Computed values

| Formula | Symmetry | Theory | Result |
|---|---|---|---|
| C<sub>13</sub>H<sub>10</sub>N<sub>4</sub>O<sub>4</sub> | No. 2 | r2SCAN+rVV10 | ΔE(VB1–VB2) 0.01 eV |
| Cl$_4$NaNi | P$\bar{1}$, no. 2 | r2SCAN+U+rVV10 | E<sub>form</sub> -1.08 eV/atom |
| C15H16Cl2N2Pd | P-1 | hybrid DFT (HSE06) | calculated band-gap energy 2.76 eV |
| intermetallic BaSrCa<sub>2</sub>Rh | No. 123 | DFT (r2SCAN) | imaginary dielectric function ε<sub>2</sub> (interband only) at 3 eV 7.2; imaginary dielectric function ε<sub>2</sub> (interband only) at 5 eV 1.6 |
| RbKGeSe<sub>3</sub> | No. 2 | r2SCAN+rVV10 | mean Bader basin volume V<sub>Bader</sub> of Rb 29.5 Å3; mean Bader basin volume V<sub>Bader</sub> of K 22.5 Å3; mean Bader basin volume V<sub>Bader</sub> of Ge 16.0 Å3; mean Bader basin volume V<sub>Bader</sub> of Se 41.8 Å3 |
| intermetallic La<sub>2</sub>Pd<sub>3</sub>Au | No. 69 | DFT (r2SCAN) | DOS at the Fermi level 0.48 per eV per atom |
| C<sub>34</sub>H<sub>20</sub> | No. 5 | r2SCAN+rVV10 shifted to the HSE06 gap | refractive index along the b axis at 589 nm 1.71; refractive index (589 nm, 21° from c) 2.16; refractive index n at 18° from [100] (λ = 589 nm) 2.32 |
| Tc2SbO6 | C2/c | DFT (r2SCAN) | largest on-site spin moment (sphere-integrated) 0.79 μB; energy of the lowest competing magnetic order relative to the lowest altermagnetic order -16 meV per magnetic atom |
| potassium copper nickel oxide (K<sub>2</sub>CuNiO<sub>4</sub>) | No. 43 | r2SCAN+U | absolute value of eQV_zz/h at the nickel nucleus 54.4 MHz; highest nuclear quadrupole resonance frequency of nickel 28.7 MHz |
| MnAlGeO<sub>5</sub> | No. 58 | r2SCAN+U | mean Bader basin volume V<sub>Bader</sub> of Mn 8.1 Å3; mean Bader basin volume V<sub>Bader</sub> of Al 3.5 Å3; mean Bader basin volume V<sub>Bader</sub> of Ge 7.4 Å3; mean Bader basin volume V<sub>Bader</sub> of O 14.9 Å3 |
| UOBr<sub>2</sub> | No. 8 | r2SCAN+rVV10 shifted to the HSE06 gap | static refractive index n(0) 2.21; ion-clamped dielectric constant 4.88; index of refraction n for 589 nm light 2.43; double refraction at long wavelengths 0.229; birefringence (λ = 589 nm) 0.506; direct absorption edge (α = 1 μm⁻¹) 2.48 eV |
| hafnium palladium arsenide (Hf<sub>3</sub>Pd<sub>4</sub>As<sub>4</sub>) | No. 6 | hybrid DFT (HSE06) | calculated band gap in the presence of spin-orbit coupling 0.00 eV |
| HgI<sub>2</sub>Cl | No. 1 | r2SCAN+rVV10 | E<sub>form</sub> -0.41 eV/atom |
| sodium cadmium iron oxide (Na<sub>3</sub>Cd<sub>2</sub>FeO<sub>6</sub>) | No. 12 | r2SCAN+U | largest on-site spin moment (sphere-integrated) 2.96 μB |
| C15H10AgN5O4 | P21 | r2SCAN+rVV10 | number of electrons in occupied 2p states per N atom 3.2; VBM-referenced center of mass of the occupied N 2p partial DOS -5.76 eV; number of electrons in occupied 1s states per H atom 0.6; VBM-referenced center of mass of the occupied H 1s partial DOS -6.52 eV |
| lanthanum gallium silicide (La<sub>12</sub>GaSi<sub>5</sub>) | No. 71 | DFT (r2SCAN) | average net Bader charge per La atom 0.85 e; average net Bader charge per Ga atom -2.01 e; average net Bader charge per Si atom -1.64 e |